First-principles data

## aqueous cleavage of the Si-O bond of Si(OSi(OH)3)(OH)2-OSi(OH)3 (a cluster model of SiO2) by HF with H3O⁺, 3 further explicit waters, etchant at 1 mol/L, its parts already together, associative path
ωB97M-V/C-PCM//B3LYP-D4 results
remark: this method missed its lab check
Gibbs energy of the reactant complex relative to the separated reactants (25 °C): 18.4 kJ/mol
Gibbs energy of the first transition state relative to the separated reactants (Si-F forms and H transfer, 25 °C): 58.5 kJ/mol
Gibbs energy of the first intermediate relative to the separated reactants (adduct, 25 °C): 17.3 kJ/mol
Gibbs energy of the second intermediate relative to the separated reactants (adduct, 25 °C): 47.9 kJ/mol
Gibbs energy of the third intermediate relative to the separated reactants (adduct, 25 °C): 34.9 kJ/mol
Gibbs energy of the fourth transition state relative to the separated reactants (Si-O breaks, 25 °C): 34.0 kJ/mol

## the aqueous cleavage of the Si-N bond of Si(NH2)(OH)2-NHSiH3 (a cluster model of silicon nitride) by HF, 3 further explicit waters, etchant at 1 mol/L, associative path
r2SCAN-D4/SMD//B3LYP-D4 results
remark: this method missed its lab check
Gibbs energy of the reactant complex relative to the separated reactants (25 °C): -12.1 kJ/mol
Gibbs energy of the first transition state relative to the separated reactants (Si-F forms, 25 °C): 11.5 kJ/mol
Gibbs energy of the first intermediate relative to the separated reactants (adduct, 25 °C): -47.9 kJ/mol
Gibbs energy of the second intermediate relative to the separated reactants (adduct, 25 °C): -2.7 kJ/mol
Gibbs energy of the third intermediate relative to the separated reactants (adduct, 25 °C): -17.3 kJ/mol
Gibbs energy of the fourth transition state relative to the separated reactants (Si-N breaks, 25 °C): -9.8 kJ/mol

## aqueous-phase Ti–N bond scission by F⁻ in the model cluster Ti(OH)3-NH2 for the oxidised surface of titanium nitride, 3 further explicit waters, etchant at 1 mol/L, a path on which the metal first binds the new group
LC-ωPBE-D3(BJ)/SMD//B3LYP-D4 results
remark: this method missed its lab check; includes the metal's uptake of water; the metal may hold too few waters
Gibbs energy of the reactant complex relative to the separated reactants (25 °C): 10.1 kJ/mol
Gibbs energy of the first transition state relative to the separated reactants (Ti-F forms, 25 °C): 25.0 kJ/mol
Gibbs energy of the intermediate relative to the separated reactants (with the bond whole and a new group other than water on the metal, 25 °C): -16.4 kJ/mol
Gibbs energy of the second transition state relative to the separated reactants (Ti-N breaks, 25 °C): 7.7 kJ/mol
Gibbs energy of the product complex relative to the separated reactants (25 °C): -4.5 kJ/mol

## HF-mediated Si–O bond hydrolysis in SiF3–OSi(OH)3 (SiO2 cluster model) in water, 3 further explicit waters, etchant at 1 mol/L, associative path
LC-ωPBE-D3(BJ)/SMD//B3LYP-D4 results
remark: this method missed its lab check
Gibbs energy of the reactant complex relative to the separated reactants (25 °C): 23.4 kJ/mol
Gibbs energy of the first transition state relative to the separated reactants (Si-O forms and H transfer, 25 °C): 30.6 kJ/mol
Gibbs energy of the first intermediate relative to the separated reactants (adduct, 25 °C): 18.3 kJ/mol
Gibbs energy of the second intermediate relative to the separated reactants (adduct, 25 °C): 12.3 kJ/mol
Gibbs energy of the third intermediate relative to the separated reactants (adduct, 25 °C): 31.7 kJ/mol
Gibbs energy of the fourth transition state relative to the separated reactants (Si-O breaks, 25 °C): 39.8 kJ/mol

## aqueous-phase Si–N bond scission by F⁻/NH4⁺ in the SiN_x model cluster Si(NH2)2(OH)-NHSiH3, 3 further explicit waters, etchant at 1 mol/L, its parts already together, associative path
ωB97M-V/C-PCM//B3LYP-D4 results
remark: this method missed its lab check
Gibbs energy of the reactant complex relative to the separated reactants (25 °C): 14.8 kJ/mol
Gibbs energy of the first transition state relative to the separated reactants (Si-F forms, 25 °C): 52.9 kJ/mol
Gibbs energy of the first intermediate relative to the separated reactants (adduct, 25 °C): 29.3 kJ/mol
Gibbs energy of the second intermediate relative to the separated reactants (adduct, 25 °C): -12.9 kJ/mol
Gibbs energy of the third intermediate relative to the separated reactants (adduct, 25 °C): 13.0 kJ/mol
Gibbs energy of the fourth transition state relative to the separated reactants (H transfer, 25 °C): 48.4 kJ/mol

## Si–O bond-breaking reaction in H2SO4-assisted aqueous hydrolysis of a low-k organosilicate, modeled by the Si(CH3)(OH)2-OSiH3 cluster, 3 further explicit waters, etchant at 1 mol/L, its parts already together, associative path
r2SCAN-D4/SMD//B3LYP-D4 results
remark: this method missed its lab check
Gibbs energy of the reactant complex relative to the separated reactants (25 °C): 14.0 kJ/mol
Gibbs energy of the first transition state relative to the separated reactants (Si-O forms, 25 °C): 70.3 kJ/mol
Gibbs energy of the first intermediate relative to the separated reactants (adduct, 25 °C): 63.3 kJ/mol
Gibbs energy of the second transition state relative to the separated reactants (H transfer, 25 °C): 65.5 kJ/mol
Gibbs energy of the second intermediate relative to the separated reactants (adduct, 25 °C): 68.9 kJ/mol
Gibbs energy of the third transition state relative to the separated reactants (Si-O breaks and H transfer, 25 °C): 74.3 kJ/mol

## hydrolytic cleavage of the Si–N bond of Si(OH)2-NH in the cyclic silicon nitride cluster Si(OH)2NH(SiH2NH) by aqueous acid (H3O⁺), 3 further explicit waters, etchant at 1 mol/L, associative path
DLPNO-CCSD(T)/CBS//B3LYP-D4 plus ωB97M-V/SMD solvation results
remark: this method missed its lab check
Gibbs energy of the reactant complex relative to the separated reactants (25 °C): 0.5 kJ/mol
Gibbs energy of the first transition state relative to the separated reactants (Si-O forms, 25 °C): 6.2 kJ/mol
Gibbs energy of the first intermediate relative to the separated reactants (adduct, 25 °C): -29.0 kJ/mol
Gibbs energy of the second intermediate relative to the separated reactants (adduct, 25 °C): -28.9 kJ/mol
Gibbs energy of the product complex relative to the separated reactants (25 °C): -111.8 kJ/mol

## acidic B–O hydrolysis by H3O⁺(aq) in borosilicate glass modeled as the B(OH)2–OSi(OH)3 cluster, no further explicit waters, etchant at 1 mol/L, associative path
ωB97M-V/C-PCM//B3LYP-D4 results
remark: this method missed its lab check; with so few waters the separated reactants lie too high, so the etchant seems too reactive
Gibbs energy of the reactant complex relative to the separated reactants (25 °C): -23.0 kJ/mol
Gibbs energy of the first transition state relative to the separated reactants (B-O forms, 25 °C): 50.0 kJ/mol
Gibbs energy of the intermediate relative to the separated reactants (adduct, 25 °C): 37.2 kJ/mol
Gibbs energy of the product complex relative to the separated reactants (25 °C): 5.4 kJ/mol

## Si-O bond breaking by HF(aq) in SiO2 modeled as a Si(OSiH3)F2-OSiH3 cluster, 3 further explicit waters, etchant at 1 mol/L, associative path
ωB97M-V/C-PCM//B3LYP-D4 results
remark: this method missed its lab check
Gibbs energy of the reactant complex relative to the separated reactants (25 °C): 32.8 kJ/mol
Gibbs energy of the first transition state relative to the separated reactants (Si-F forms and 2 H transfers, 25 °C): 49.2 kJ/mol
Gibbs energy of the first intermediate relative to the separated reactants (adduct, 25 °C): 32.3 kJ/mol
Gibbs energy of the second intermediate relative to the separated reactants (adduct, 25 °C): 40.9 kJ/mol
Gibbs energy of the third transition state relative to the separated reactants (Si-O breaks, 25 °C): 46.6 kJ/mol
Gibbs energy of the product complex relative to the separated reactants (25 °C): 39.7 kJ/mol

## hydrolytic cleavage of the silicon–oxygen bond of the SiO2 model compound Si(OH)2F-OSi(OH)3 by H2O in an aqueous medium, 3 further explicit waters, in pure water, associative path
ωB97M-V/C-PCM//B3LYP-D4 results
remark: this method missed its lab check
Gibbs energy of the reactant complex relative to the separated reactants (25 °C): 1.2 kJ/mol
Gibbs energy of the first transition state relative to the separated reactants (Si-O forms, 25 °C): 34.5 kJ/mol
Gibbs energy of the first intermediate relative to the separated reactants (adduct, 25 °C): 31.6 kJ/mol
Gibbs energy of the second intermediate relative to the separated reactants (adduct, 25 °C): 53.0 kJ/mol
Gibbs energy of the third intermediate relative to the separated reactants (adduct, 25 °C): 45.0 kJ/mol
Gibbs energy of the fourth transition state relative to the separated reactants (Si-O breaks, 25 °C): 48.7 kJ/mol

## hydrolysis of the Si-Si bond in Si(OH)F2-SiH3 (a cluster model of silicon) in aqueous solution, 3 further explicit waters, in pure water, associative path
ωB97M-V/C-PCM//B3LYP-D4 results
remark: this method missed its lab check
Gibbs energy of the reactant complex relative to the separated reactants (25 °C): 16.2 kJ/mol
Gibbs energy of the first transition state relative to the separated reactants (Si-O forms and 2 H transfers, 25 °C): 68.5 kJ/mol
Gibbs energy of the intermediate relative to the separated reactants (adduct, 25 °C): 43.0 kJ/mol
Gibbs energy of the second transition state relative to the separated reactants (Si-Si breaks and 3 H transfers, 25 °C): 104.7 kJ/mol
Gibbs energy of the product complex relative to the separated reactants (25 °C): -103.8 kJ/mol

## OH⁻ attack on a Ge(OH)F2-OGe(OH)3 cluster representing GeO2 with Ge–O bond rupture in aqueous medium, 3 further explicit waters, etchant at 1 mol/L, associative path
PBE0-D3(BJ)/SMD//B3LYP-D4 results
remark: this method missed its lab check
Gibbs energy of the reactant complex relative to the separated reactants (25 °C): -44.1 kJ/mol
Gibbs energy of the first intermediate relative to the separated reactants (adduct, 25 °C): -14.4 kJ/mol
Gibbs energy of the second intermediate relative to the separated reactants (adduct, 25 °C): -31.1 kJ/mol
Gibbs energy of the third intermediate relative to the separated reactants (adduct, 25 °C): -97.7 kJ/mol
Gibbs energy of the fourth transition state relative to the separated reactants (Ge-O forms, 25 °C): -55.3 kJ/mol
Gibbs energy of the fourth intermediate relative to the separated reactants (adduct, 25 °C): -67.6 kJ/mol

## aqueous cleavage of the Si-N bond of SiF2-NH in the ring SiF2NH(SiH2NH)2 (a cluster model of silicon nitride) by F⁻, 3 further explicit waters, etchant at 1 mol/L, associative path
ωB97M-V/SMD//B3LYP-D4 results
remark: this method missed its lab check
Gibbs energy of the reactant complex relative to the separated reactants (25 °C): 27.7 kJ/mol
Gibbs energy of the first transition state relative to the separated reactants (Si-O forms and H transfer, 25 °C): 71.8 kJ/mol
Gibbs energy of the first intermediate relative to the separated reactants (adduct, 25 °C): 32.1 kJ/mol
Gibbs energy of the second transition state relative to the separated reactants (2 H transfers, 25 °C): 57.6 kJ/mol
Gibbs energy of the second intermediate relative to the separated reactants (adduct, 25 °C): 7.5 kJ/mol
Gibbs energy of the third transition state relative to the separated reactants (Si-F forms, 25 °C): 47.6 kJ/mol

## aqueous cleavage of the Hf-O bond of Hf(OH)3-OZr(OH)3 (a cluster model of doped or mixed HfO2) by H3PO4, 3 further explicit waters, etchant at 1 mol/L, a path on which the metal first binds the new group
LC-ωPBE-D3(BJ)/SMD//B3LYP-D4 results
remark: this method missed its lab check; includes the metal's uptake of water; the metal may hold too few waters; forms with a further bridge, which can be much lower, were left out
Gibbs energy of the reactant complex relative to the separated reactants (25 °C): -64.9 kJ/mol
Gibbs energy of the first transition state relative to the separated reactants (Hf-O forms, 25 °C): -60.1 kJ/mol
Gibbs energy of the first intermediate relative to the separated reactants (with the bond whole and a new group other than water on the metal, 25 °C): -124.4 kJ/mol
Gibbs energy of the second transition state relative to the separated reactants (H transfer, 25 °C): -101.9 kJ/mol
Gibbs energy of the second intermediate relative to the separated reactants (with the bond whole and a new group other than water on the metal, 25 °C): -129.8 kJ/mol
Gibbs energy of the third transition state relative to the separated reactants (Hf-O forms, 25 °C): -119.9 kJ/mol

## Si–O bond-breaking reaction of HF with the zirconium silicate cluster Si(OH)3-OZr(OH)3 in water, 3 further explicit waters, etchant at 1 mol/L, associative path
r2SCAN-D4/SMD//B3LYP-D4 results
remark: this method missed its lab check; includes the metal's uptake of water; the metal may hold too few waters; forms with a further bridge, which can be much lower, were left out
Gibbs energy of the reactant complex relative to the separated reactants (25 °C): -55.7 kJ/mol
Gibbs energy of the first transition state relative to the separated reactants (Si-F forms and H transfer, 25 °C): 10.0 kJ/mol
Gibbs energy of the intermediate relative to the separated reactants (adduct, 25 °C): -30.8 kJ/mol
Gibbs energy of the second transition state relative to the separated reactants (Si-O breaks, 25 °C): -9.9 kJ/mol
Gibbs energy of the product complex relative to the separated reactants (25 °C): -34.6 kJ/mol

## the aqueous cleavage of the In-O bond of In(OH)2(H2O)-OSn(OH)3 (a cluster model of an oxide of In, Ga, Zn or Sn, such as IGZO or ITO) by HF, 3 further explicit waters, etchant at 1 mol/L, a path on which the metal first binds the new group
ωB97M-V/SMD//B3LYP-D4 results
remark: this method missed its lab check; includes the metal's uptake of water; the metal may hold too few waters; forms with a further bridge, which can be much lower, were left out
Gibbs energy of the reactant complex relative to the separated reactants (25 °C): -83.5 kJ/mol
Gibbs energy of the first transition state relative to the separated reactants (In-F forms, 25 °C): -58.2 kJ/mol
Gibbs energy of the intermediate relative to the separated reactants (with the bond whole and a new group other than water on the metal, 25 °C): -112.2 kJ/mol
Gibbs energy of the second transition state relative to the separated reactants (In-O breaks, 25 °C): -62.8 kJ/mol
Gibbs energy of the product complex relative to the separated reactants (25 °C): -73.3 kJ/mol

## aqueous cleavage of the In-O bond of In(OH)2(H2O)-OZn(OH)(H2O)2 (a cluster model of an oxide of In, Ga, Zn or Sn, such as IGZO or ITO) by OH⁻, 3 further explicit waters, etchant at 1 mol/L, hydrolysis
r2SCAN-D4/SMD//B3LYP-D4 results
remark: this method missed its lab check; includes the metal's uptake of water; the metal may hold too few waters; forms with a further bridge, which can be much lower, were left out
Gibbs energy of the reactant complex relative to the separated reactants (25 °C): -48.5 kJ/mol
Gibbs energy of the transition state relative to the separated reactants (In-O breaks, 25 °C): -7.5 kJ/mol
Gibbs energy of the product complex relative to the separated reactants (25 °C): -31.2 kJ/mol

## the aqueous cleavage of the Si-Ge bond of Si(OSiH3)3-GeH3 (a cluster model of SiGe under its native oxide) by HF, 3 further explicit waters, etchant at 1 mol/L, associative path
LC-ωPBE-D3(BJ)/SMD//B3LYP-D4 results
remark: this method missed its lab check
Gibbs energy of the reactant complex relative to the separated reactants (25 °C): 36.6 kJ/mol
Gibbs energy of the first transition state relative to the separated reactants (Si-F forms and H transfer, 25 °C): 62.6 kJ/mol
Gibbs energy of the first intermediate relative to the separated reactants (adduct, 25 °C): 55.7 kJ/mol
Gibbs energy of the second transition state relative to the separated reactants (Si-Ge breaks, 25 °C): 94.7 kJ/mol
Gibbs energy of the product complex relative to the separated reactants (25 °C): -70.1 kJ/mol

## Cl⁻-induced cleavage of the Ge–O bond in a Ge(OH)3-OSiH3 cluster representing the oxide of SiGe in water, 3 further explicit waters, etchant at 1 mol/L, associative path
PBE0-D3(BJ)/SMD//B3LYP-D4 results
remark: this method missed its lab check
Gibbs energy of the reactant complex relative to the separated reactants (25 °C): 2.6 kJ/mol
Gibbs energy of the first transition state relative to the separated reactants (Ge-Cl forms, 25 °C): 35.1 kJ/mol
Gibbs energy of the intermediate relative to the separated reactants (adduct, 25 °C): 31.7 kJ/mol
Gibbs energy of the second transition state relative to the separated reactants (Ge-O breaks, 25 °C): 76.4 kJ/mol
Gibbs energy of the product complex relative to the separated reactants (25 °C): 37.0 kJ/mol

## Si–O bond cleavage in Si(OH)3-OSiH3 (SiO2 cluster model) by two HF molecules in aqueous solution, 3 further explicit waters, etchant at 1 mol/L, its parts already together, associative path
ωB97M-V/SMD//B3LYP-D4 results
remark: this method missed its lab check
Gibbs energy of the reactant complex relative to the separated reactants (25 °C): 21.9 kJ/mol
Gibbs energy of the first transition state relative to the separated reactants (Si-F forms and H transfer, 25 °C): 57.1 kJ/mol
Gibbs energy of the first intermediate relative to the separated reactants (adduct, 25 °C): 43.0 kJ/mol
Gibbs energy of the second transition state relative to the separated reactants (3 H transfers, 25 °C): 48.8 kJ/mol
Gibbs energy of the second intermediate relative to the separated reactants (adduct, 25 °C): 40.9 kJ/mol
Gibbs energy of the product complex relative to the separated reactants (25 °C): 11.0 kJ/mol

## the aqueous cleavage of the Si-N bond of Si(NH2)(OH)2-N(SiH3)2 (a cluster model of silicon nitride) by water (helped by H3PO4), 3 further explicit waters, etchant at 1 mol/L, associative path
r2SCAN-D4/SMD//B3LYP-D4 results
remark: this method missed its lab check
Gibbs energy of the reactant complex relative to the separated reactants (25 °C): -18.6 kJ/mol
Gibbs energy of the first transition state relative to the separated reactants (Si-O forms, 25 °C): 14.5 kJ/mol
Gibbs energy of the first intermediate relative to the separated reactants (adduct, 25 °C): -1.9 kJ/mol
Gibbs energy of the second intermediate relative to the separated reactants (adduct, 25 °C): -4.9 kJ/mol
Gibbs energy of the third transition state relative to the separated reactants (H transfer, 25 °C): -5.3 kJ/mol
Gibbs energy of the third intermediate relative to the separated reactants (adduct, 25 °C): -16.6 kJ/mol

## the aqueous oxidation of the Si-Si bond of Si(SiH3)F2-SiH3 (a cluster model of silicon) by HO2⁻, 3 further explicit waters, etchant at 1 mol/L, multistep oxidation
r2SCAN-D4/SMD//B3LYP-D4 results
remark: this method missed its lab check
Gibbs energy of the reactant complex relative to the separated reactants (25 °C): 20.9 kJ/mol
Gibbs energy of the first intermediate relative to the separated reactants (adduct, 25 °C): 6.5 kJ/mol
Gibbs energy of the second transition state relative to the separated reactants (Si-O forms and Si-O breaks, 25 °C): 12.0 kJ/mol
Gibbs energy of the second intermediate relative to the separated reactants (with the bond whole, 25 °C): 7.4 kJ/mol
Gibbs energy of the third transition state relative to the separated reactants (Si-O forms and Si-O breaks, 25 °C): 17.4 kJ/mol
Gibbs energy of the third intermediate relative to the separated reactants (adduct, 25 °C): -48.7 kJ/mol

## Si(OH)3-SiH3 + HF + H3O⁺ (aqueous Si–Si cleavage, Si cluster model), 3 further explicit waters, etchant at 1 mol/L, its parts already together, associative path
LC-ωPBE-D3(BJ)/SMD//B3LYP-D4 results
remark: this method missed its lab check
Gibbs energy of the reactant complex relative to the separated reactants (25 °C): 27.3 kJ/mol
Gibbs energy of the first transition state relative to the separated reactants (Si-F forms and H transfer, 25 °C): 64.1 kJ/mol
Gibbs energy of the intermediate relative to the separated reactants (adduct, 25 °C): 59.9 kJ/mol
Gibbs energy of the second transition state relative to the separated reactants (Si-Si breaks and 2 H transfers, 25 °C): 118.8 kJ/mol
Gibbs energy of the product complex relative to the separated reactants (25 °C): -95.4 kJ/mol

## HF2⁻ attack on a Si(OH)3-N(CH3)2 cluster representing SiCN with Si–N bond rupture in aqueous medium, 3 further explicit waters, etchant at 1 mol/L, associative path
ωB97M-V/C-PCM//B3LYP-D4 results
remark: this method missed its lab check
Gibbs energy of the reactant complex relative to the separated reactants (25 °C): -2.4 kJ/mol
Gibbs energy of the first transition state relative to the separated reactants (Si-F forms, 25 °C): 21.5 kJ/mol
Gibbs energy of the intermediate relative to the separated reactants (adduct, 25 °C): -32.6 kJ/mol
Gibbs energy of the second transition state relative to the separated reactants (Si-N breaks and H transfer, 25 °C): -29.2 kJ/mol
Gibbs energy of the product complex relative to the separated reactants (25 °C): -59.7 kJ/mol

## oxidative attack of aqueous HO2⁻ on the Si–H bond of Si(OH)2F-H, 3 further explicit waters, etchant at 1 mol/L, multistep oxidation
ωB97M-V/C-PCM//B3LYP-D4 results
remark: this method missed its lab check
Gibbs energy of the reactant complex relative to the separated reactants (25 °C): -32.3 kJ/mol
Gibbs energy of the first transition state relative to the separated reactants (Si-O forms, 25 °C): 3.0 kJ/mol
Gibbs energy of the intermediate relative to the separated reactants (adduct, 25 °C): -33.6 kJ/mol
Gibbs energy of the product complex relative to the separated reactants (25 °C): -470.0 kJ/mol

## aqueous cleavage of the Si-H bond of SiH(SiH3)2-H (a cluster model of silicon) by HO2⁻ (keeping its O-O bond), 3 further explicit waters, etchant at 1 mol/L, associative path
PBE0-D3(BJ)/SMD//B3LYP-D4 results
remark: this method missed its lab check
Gibbs energy of the reactant complex relative to the separated reactants (25 °C): 26.9 kJ/mol
Gibbs energy of the first transition state relative to the separated reactants (Si-O forms, 25 °C): 33.6 kJ/mol
Gibbs energy of the intermediate relative to the separated reactants (adduct, 25 °C): 26.0 kJ/mol
Gibbs energy of the second transition state relative to the separated reactants (Si-H breaks and H transfer, 25 °C): 65.6 kJ/mol
Gibbs energy of the product complex relative to the separated reactants (25 °C): -22.3 kJ/mol

## breaking of the Si–Cl bond in SiCl(OH)2-Cl by aqueous OH⁻, 3 further explicit waters, etchant at 1 mol/L, direct path with no adduct
r2SCAN-D4/SMD//B3LYP-D4 results
remark: this method missed its lab check
Gibbs energy of the reactant complex relative to the separated reactants (25 °C): -45.2 kJ/mol
Gibbs energy of the transition state relative to the separated reactants (Si-O forms, Si-Cl breaks and 3 H transfers, 25 °C): 7.9 kJ/mol
Gibbs energy of the product complex relative to the separated reactants (25 °C): -132.0 kJ/mol

## Si-C bond-breaking step in wet etching of low-k SiCOH (modeled by the Si(OH)3-CH3 cluster) by aqueous NH2O⁻, 3 further explicit waters, etchant at 1 mol/L, associative path
r2SCAN-D4/SMD//B3LYP-D4 results
remark: this method missed its lab check
Gibbs energy of the reactant complex relative to the separated reactants (25 °C): -17.0 kJ/mol
Gibbs energy of the first transition state relative to the separated reactants (Si-O forms, 25 °C): 26.0 kJ/mol
Gibbs energy of the intermediate relative to the separated reactants (adduct, 25 °C): 21.1 kJ/mol
Gibbs energy of the second transition state relative to the separated reactants (Si-C breaks and H transfer, 25 °C): 121.5 kJ/mol
Gibbs energy of the product complex relative to the separated reactants (25 °C): -96.3 kJ/mol

## Si–O bond-breaking reaction in NH3-assisted aqueous hydrolysis of a low-k organosilicate, modeled by the Si(CH3)(OH)2-OSiH3 cluster, 3 further explicit waters, etchant at 1 mol/L, associative path
ωB97M-V/C-PCM//B3LYP-D4 results
remark: this method missed its lab check
Gibbs energy of the reactant complex relative to the separated reactants (25 °C): 23.6 kJ/mol
Gibbs energy of the first transition state relative to the separated reactants (Si-O forms and H transfer, 25 °C): 65.3 kJ/mol
Gibbs energy of the intermediate relative to the separated reactants (adduct, 25 °C): 65.0 kJ/mol
Gibbs energy of the second transition state relative to the separated reactants (Si-O breaks, 25 °C): 73.0 kJ/mol
Gibbs energy of the product complex relative to the separated reactants (25 °C): 29.7 kJ/mol

## the aqueous cleavage of the Si-N bond of Si(NH2)F2-N(SiH3)2 (a cluster model of silicon nitride) by H3PO4, 3 further explicit waters, etchant at 1 mol/L, associative path
LC-ωPBE-D3(BJ)/SMD//B3LYP-D4 results
remark: this method missed its lab check
Gibbs energy of the reactant complex relative to the separated reactants (25 °C): 31.2 kJ/mol
Gibbs energy of the first transition state relative to the separated reactants (Si-O forms and H transfer, 25 °C): 35.5 kJ/mol
Gibbs energy of the first intermediate relative to the separated reactants (adduct, 25 °C): 24.0 kJ/mol
Gibbs energy of the second intermediate relative to the separated reactants (adduct, 25 °C): -19.9 kJ/mol
Gibbs energy of the third transition state relative to the separated reactants (Si-O forms, 25 °C): -15.7 kJ/mol
Gibbs energy of the third intermediate relative to the separated reactants (adduct, 25 °C): -29.1 kJ/mol

## aqueous cleavage of the Sb-O bond of Sb(OH)2-OSb(OH)2 (a cluster model of the native oxide of a III-V compound of Sb) by OH⁻, 3 further explicit waters, etchant at 1 mol/L, associative path
r2SCAN-D4/SMD//B3LYP-D4 results
remark: this method missed its lab check
Gibbs energy of the reactant complex relative to the separated reactants (25 °C): -6.6 kJ/mol
Gibbs energy of the first transition state relative to the separated reactants (Sb-O forms and H transfer, 25 °C): 11.2 kJ/mol
Gibbs energy of the intermediate relative to the separated reactants (adduct, 25 °C): -0.6 kJ/mol
Gibbs energy of the second transition state relative to the separated reactants (Sb-O forms and Sb-O breaks, 25 °C): 13.6 kJ/mol
Gibbs energy of the product complex relative to the separated reactants (25 °C): 3.5 kJ/mol

## aqueous cleavage of the Ge-Ge bond of GeH2(GeH3)-GeH3 (a cluster model of germanium) by F⁻ with NH4⁺, 3 further explicit waters, etchant at 1 mol/L, its parts already together, direct path with no adduct
LC-ωPBE-D3(BJ)/SMD//B3LYP-D4 results
remark: this method missed its lab check
Gibbs energy of the reactant complex relative to the separated reactants (25 °C): 21.1 kJ/mol
Gibbs energy of the first intermediate relative to the separated reactants (with the bond broken and a new group on the center, 25 °C): 157.6 kJ/mol
Gibbs energy of the second intermediate relative to the separated reactants (with the bond broken and a new group on the center, 25 °C): 157.1 kJ/mol
Gibbs energy of the third transition state relative to the separated reactants (H transfer, 25 °C): 165.1 kJ/mol
Gibbs energy of the product complex relative to the separated reactants (25 °C): 70.3 kJ/mol